Calculated properties

[r2SCAN on r2SCAN+rVV10 geometries] 2H-MoTe2 (P63/mmc) substitutionally doped with rhenium to 5.4×10²⁰ cm⁻³ (4.17% of the molybdenum sites), bulk layered crystal, periodic array of neutral dopants, at the undoped r2SCAN+rVV10 lattice, site symmetry mm2, no spin-orbit coupling (remark: not checked against measurements; another form is close in energy, and other methods may prefer it): shift of the valence band edge on doping (aligned at the host's cores) = -0.023 eV, spectral weight kept by the valence band edge = 98 %, share of the valence band edge on Re = 4.2 %, spin splitting of the valence band edge (minority minus majority) = 0.034 eV, shift of the conduction band edge on doping (aligned at the host's cores) = -0.018 eV, spectral weight kept by the conduction band edge = 89 %
[transition-state theory on r2SCAN+rVV10] otherwise H-covered Si(001)-2×1, reaction SiHCl3(g) → SiHCl2* + Cl* (dissociative adsorption; SiHCl2 goes to the Si atom and Cl to the Ga atom) at the two atoms of one dimer (bare Si and bare Ga), 2.36 nm² cell (remark: this method missed its lab check on barriers): log10 of the rate of crossing the barrier in s⁻¹ (from the gas at 1 Torr, per free site, 400 °C) = 0.2, log10 of the rate of crossing the barrier in s⁻¹ (from the gas at 1 Torr, per free site, 600 °C) = 0.5, log10 of the rate of crossing the barrier in s⁻¹ (from the gas at 1 Torr, per free site, 800 °C) = 0.8, log10 of the rate of crossing the barrier in s⁻¹ (from the gas at 1 Torr, per free site, 1000 °C) = 1.0, log10 of the rate constant of crossing the barrier in s⁻¹ (from the adsorbed state, 400 °C) = 8.4, log10 of the rate constant of crossing the barrier in s⁻¹ (from the adsorbed state, 600 °C) = 9.2
[HSE06] oxygen vacancy in 1:1:4 amorphous In-Ga-Zn oxide (In:Ga:Zn cation ratio), N = 156 atoms, sample 3, EF − E_CBM = 0, with respect to ½O2 (remark: a learned potential made the glass; not checked against measurements): formation energy at the most stable site (charge +2) = 2.40 eV, formation energy at the most stable site (charge 0) = 2.38 eV
[ωB97X-D3(BJ)] gaseous SnH2(NHMe2), name: (dimethylamine)dihydridotin: Hirshfeld charge on the Sn atom = 0.03 e, Hirshfeld charge on each lone H on the central Sn = -0.16 e, Hirshfeld charge on the dimethylamine ligand = 0.29 e
[r²SCAN] a-In–Ga–Zn–O with cation ratio In:Ga:Zn = 5:1:3, O atom (bonded to 1 In and 2 Zn; to 2 In and 2 Zn without the defect; 3.71 Å from the defect) at interstitial H (charge +1; as a hydroxyl; nearest metals Zn at 2.3 Å, Zn at 2.6 Å, In at 2.6 Å, In at 2.6 Å and Ga at 2.8 Å) (remark: not checked against measurements; a learned potential made the glass; without the cell's charged background, about 0.2 eV higher per unit of positive charge; with the core hole its sign may differ): initial-state O 1s binding-energy shift (relative to its element's mean in the defect-free film) = 0.04 eV, initial-state O 1s binding-energy shift (relative to the same atom without the defect) = -0.18 eV
[optB88-vdW//r2SCAN+rVV10] clean (100) surface of TiN, reaction Ru(EtCp)2 → C14H17Ru* + H* (by C-H scission, on the surface's metal atoms; Ru(EtCp)2 = bis(ethylcyclopentadienyl)ruthenium) at a full inhibitor layer of benzotriazole (bound by benzotriazole → C6H4N3* + ½ H2; 5.0 per nm²), less one molecule per cell,, surface cell area 1.78 nm² (remark: not checked against measurements; from a constrained structure, not a true saddle): transition-state energy (relative to the separated reactants) = 2.86 eV, activation barrier (from the adsorbed state) = 3.69 eV, shift of the transition-state energy by the inhibitor (inhibited less uninhibited surface, each at its best site) = 2.65 eV
[GGA-PBEsol] cubic Rh [Fm-3m], randomly distributed Al_Rh substitutional defects, defect-to-lattice-site ratio 5.8:100: density of states at the Fermi level = 1.2 states/(eV atom)
[r2SCAN+rVV10] bare a-HfO2 slab, etch step *HfCl + *O + HCl(g) → *HfCl-Cl + *O-H (HCl splitting its H-Cl bond; once the site has reacted with 1 HCl), 1.19 nm² supercell (remark: not checked against measurements; one patch of a glass that a learned potential made): adsorption energy before reaction (negative if bound) = -0.62 eV
[ωB97M-V/SMD//B3LYP-D4] Ge wet-etch step modeled by Ge-Ge cleavage of the Ge(GeH3)(OH)2-GeH3 cluster with H3PO4 in water, with 3 extra explicit water molecules and 1 M etchant, via an associative route (remark: this method missed its lab check; ωB97M-V's barriers for Ge and SiGe are far above those from measured etch rates): gas-phase electronic part of the Gibbs energy barrier at 25 °C = -20.4 kJ/mol, continuum solvation part of the Gibbs energy barrier at 25 °C = 93.0 kJ/mol, zero-point part of the Gibbs energy barrier at 25 °C = 5.1 kJ/mol, thermal enthalpy part of the Gibbs energy barrier at 25 °C = -6.5 kJ/mol, entropic (-TΔS) part of the Gibbs energy barrier at 25 °C = 72.0 kJ/mol
[ωB97M-V//ωB97X-D3(BJ)] gas-phase negative ion formation via e⁻ + SbH2I → SbHI⁻ + H (remark: not checked against measurements): thermochemical threshold energy at 0 K = 0.84 eV
[HSE06 on r2SCAN geometries] BAs [F-43m], coherent twin boundary on (111), a rotation twin, under 2% tensile biaxial strain in the plane (remark: not checked against measurements): fault energy = 36.8 mJ/m²
[ωB97M-V/SMD//B3LYP-D4 with no outer waters] aqueous conversion of [Ni(HO2)3(H2O)3]⁻ (octahedral, triplet, ligand bound by 3 O, protonated at O ×3) to [Ni(HO2)3(H2O)2]⁻ (square pyramidal, triplet, ligand bound by 3 O, protonated at O ×3), balanced by liquid water; ligand, in any protonation state: peroxide (remark: not checked against measurements): standard Gibbs energy change at 25 °C = 13.9 kJ/mol
[GGA-PBEsol] β-Ga2O3 [C2/m], vacancy on Ga's site, octahedral Ga site, charge -3 (remark: a lower structure may have been missed; this charge state may not be the stable one): distance from the vacant site to O (the nearest O) = 1.98 Å, distance from the vacant site to O (the 2nd nearest O) = 2.23 Å, distance from the vacant site to O (the 3rd to 4th nearest O) = 2.25 Å, distance from the vacant site to O (the 5th to 6th nearest O) = 2.29 Å
[BEEF-vdW on rescaled rev-vdW-DF2 geometries] atomic N on the Si-terminated hexagonal MoSi2(10-11) surface, 1.4 nitrogen atoms per square nanometre, energetically most favourable site (remark: the same calculation in rev-vdW-DF2 missed its lab check on pure metals): adsorption energy (N taken from gaseous NH3 minus 3/2 H2, negative if exothermic) = 0.45 eV
[harmonic transition-state theory on RPBE//rev-vdW-DF2] surface reaction CH3CH(CH3)CH(CH3)CH3_ads → CH3CH(CH3)C(CH3)CH3_ads + H_ads on single-crystal Ru(10-11) (remark: the reactant is unbound in this method, so this means little): log10 of the forward rate constant in s⁻¹ (200 °C) = 1.7, log10 of the forward rate constant in s⁻¹ (300 °C) = 3.5, log10 of the forward rate constant in s⁻¹ (400 °C) = 4.8
[a collision-limit estimate on CCSD(T)//PBE0-D3(BJ)] gas-phase reaction TiCl(OH)3 → Ti(OH)3 + Cl (remark: not checked against measurements): log10 of an upper bound on the high-pressure rate constant in s⁻¹ (200 °C) = -27.8, log10 of an upper bound on the high-pressure rate constant in s⁻¹ (300 °C) = -20.0, log10 of an upper bound on the high-pressure rate constant in s⁻¹ (400 °C) = -14.5